DFT-r2SCAN run on Cs4Mg3F10 (1 1 1) surface [#64] finished: surface formation energy = 0.37 J/m2
DFT-r2SCAN run on LiCo2MoN4 (1 1 2) surface [#121] finished: surface formation energy = 1.31 J/m2
DFT-r2SCAN run on Mn2Pt2AlSi (1 0 0) surface [#11] finished: surface formation energy = 1.27 J/m2
r2SCAN+rVV10 run on Cs8CrAs14O4 (1 0 3) surface [#5], spin-restricted finished: surface formation energy = 0.20 J/m2
DFT-r2SCAN run on Tb2CdGe2 (1 0 0) surface [#127] finished: surface formation energy = 1.18 J/m2
DFT-r2SCAN run on VCoRuSi (1 0 1) surface [#129] finished: surface formation energy = 2.63 J/m2
DFT-r2SCAN run on Sc3PtC4 (1 1 4) surface [#71] finished: surface formation energy = 1.66 J/m2
DFT-r2SCAN run on CuAlSeS (2 1 0) surface [#33] (remark: may be polar) finished: surface formation energy = 0.55 J/m2
DFT-r2SCAN run on HfZrO4 [P-4m2], (100) surface finished: surface formation energy = 1.52 J/m2
DFT-r2SCAN run on Mo3Mn (2 0 1) surface [#123] finished: surface formation energy = 2.88 J/m2
DFT-r2SCAN run on Nb6NiCu (2 1 0) surface [#200] finished: surface formation energy = 2.43 J/m2
r2SCAN+rVV10 run on HgZnS2 [I-42d], (100) surface finished: surface formation energy = 0.60 J/m2